Calculated properties

ωB97X-D3(BJ) gives the exchange reaction WO(CH3)3F(g) + Al(CH3)3(g) → WO(CH3)4(g) + Al(CH3)2F(g) a newly formed W–C bond distance in product 1 of 2.15 Å, a Mayer bond order (MBO) of the newly formed W–C bond in the first product of 1.01, a Hirshfeld partial charge on the W atom of the first product of 0.75 e, a d(Al–F) of the new bond in the second product of 1.67 Å, a second-product Mayer bond order for the newly created Al–F bond of 1.06 and a q(Al) (Hirshfeld, second product) of 0.65 e.